Mg3CdSSeTe2 (space group Cm, no. 8), 3 GPa by DFT (r2SCAN) (remark: without LO-TO splitting) -> ω_max(Γ) 344 cm-1
GaAuBi2 (space group R3m) by vdW-DF (remark: without LO-TO splitting) -> ω_max(Γ) 152 cm-1
Pb3HgTe4 (space group Cmmm) by PET-MAD-S 1.6 (machine-learned potential) (remark: without LO-TO splitting) -> ω_max(Γ) 113 cm-1
Au4SnSiBi4 (space group Pm, no. 6), (001) in-plane biaxial strain of -0.75% by DFT (PBEsol) (remark: without LO-TO splitting) -> ω_max(Γ) 319 cm-1